{"formula": "MnPo2", "sg": "P-3m1, No. 164", "xc": "r2SCAN+rVV10", "ionisation energy of a free-standing layer [eV]": 4.59, "vacuum potential step across an isolated monolayer [eV]": 0.00, "computed bulk-to-monolayer band-gap widening [eV]": 0.00, "2D magnetization M2D of a freestanding layer [μB per nm²]": 25.0, "energy cost of exfoliation per unit area (ΔE_exf) [meV/Å²]": 27.7}
{"formula": "chromium(II) telluride", "sg": "P4/nmm, No. 129", "xc": "r2SCAN+rVV10", "ionisation energy of a free-standing layer [eV]": 5.05, "vacuum potential step across an isolated monolayer [eV]": 0.00, "computed bulk-to-monolayer band-gap widening [eV]": 0.00, "2D magnetization M2D of a freestanding layer [μB per nm²]": 0, "energy cost of exfoliation per unit area (ΔE_exf) [meV/Å²]": 22.4}